First-principles data

At the r2SCAN+rVV10 level, Rb2Ca2BiP (P4mm) shows a mean Bader charge on rubidium atoms of 0.72 e, a mean Bader charge on calcium atoms of 1.36 e, a mean Bader charge on bismuth atoms of -2.03 e and a mean Bader charge on phosphorus atoms of -2.13 e.
At the r2SCAN level, LiYbPb (P-6m2, #187) shows a mean Bader charge on lithium atoms of 0.84 e, a mean Bader charge on ytterbium atoms of 1.28 e and a mean Bader charge on lead atoms of -2.12 e.
At the r2SCAN level, La2AgSi3 (Fmmm, #69) shows a mean Bader charge on lanthanum atoms of 1.47 e, a mean Bader charge on silver atoms of -0.81 e and a mean Bader charge on silicon atoms of -0.71 e.
According to r2SCAN, AgAuF2 (R-3m, #166) has a mean Bader charge on silver atoms of 0.77 e, a mean Bader charge on gold atoms of 0.56 e and a mean Bader charge on fluorine atoms of -0.66 e.